Simulation summary

Calculations on AuCo2Sn2 in Pmma, no. 51 with r2SCAN yield a total magnetic moment per atom of 0.23 μB/atom.

Calculations on AlB2Ga2P5 in R3m, no. 160 with r2SCAN yield a mean atomic volume of 16.8 Å^3/atom.

With HSE06+BSE, we obtain for AlCOY in P63mc, no. 186 an optical reflectance for 589 nm light of 25.11 % and an index of refraction at 589 nm of 3.009.

With HSE06, we obtain for CCl2N2Pb2 in C2/m, no. 12 a calculated E_g^dir of 3.280 eV and a reciprocal of the direction-averaged inverse hole effective mass of 0.569 mₑ.

With PBEsol+DMFT, we obtain for Co3Cu3Sn2 in Pmmm, no. 47 (-2% uniaxial strain along [010]) a largest persistent d-electron local moment in the paramagnet of 0.716 μ_B, a highest instantaneous on-site magnetic moment of the d electrons of 1.491 μ_B and a quasiparticle mass enhancement factor m*/m_b of 2.021.

Calculations on La3NiO in Pm-3m, no. 221 with MACE-MPA-0 (machine-learned potential) yield a longitudinal sound velocity v_l (polycrystalline) of 3.982 km/s, a polycrystalline shear wave velocity of 2.018 km/s and a Debye temperature (elastic) of 232.0 K.

With r2SCAN, we obtain for Co3Pt5 in P4/mmm, no. 123 a DOS within ~0.2 eV of E_F of 0.717 states/eV per atom, a near-E_F spin polarization of -54.13 %, a maximum site-projected spin moment of 2.239 μ_B and an orbital magnetic moment of the most magnetic element of 0.064 μ_B.

With PBEsol, we obtain for CP2Ru2Sr2 in C2/m, no. 12 a formation energy of -0.70 eV per atom.

With PBEsol, we obtain for Pu3Ga in P4mm a mean atomic volume of 19.4 Å^3/atom.

With HSE06, we obtain for Ba3In2O6 in I4/mmm (-1.6% biaxial strain in the (001) plane) an index of refraction at 589 nm of 2.020, a k at 589 nm of 0.000, an index of refraction at 193 nm of 2.311 and a k at 193 nm of 0.361.

With LDA (VWN), we obtain for AlMo in C2/m, no. 12 a DOS within ~0.4 eV of E_F of 0.610 states/eV per atom.

With PBEsol, we obtain for Co4Ga3Ge in R-3m, no. 166 (on the lattice of Co4Ga3Sn) a B_0 of 137 GPa.

Calculations on Ga2GeP4Sn in Fmm2, no. 42 with WC (remark: doubtful: it includes the strain energy of another functional's geometry) yield a formation energy of -0.08 eV per atom.

With r2SCAN, we obtain for CMoNTi in R3m, no. 160 (at 6 GPa) a mean atomic volume of 9.8 Å^3/atom.

With r2SCAN, we obtain for LuRu in Pm-3m a DOS within ~0.2 eV of E_F of 0.886 states/eV per atom, an average electron speed at the Fermi level of 5.623 10⁵ m/s, a modulus of rigidity (Hill average) of 56.77 GPa, a VRH-averaged elastic modulus E of 149.6 GPa, an elastic stiffness c11 of 237.9 GPa and an elastic stiffness c12 of 86.39 GPa.

With HSE06, we obtain for FeMn2Pt3 in P3m1, no. 156 (remark: not the ground state) a mean atomic volume of 15.1 Å^3/atom.